Simulation summary

Task: estimate the GGA-PBEsol result for tetragonal HfZrMoCo (P4mm, No. 99).
Answer: net magnetic moment μ 0.06 μ_B/atom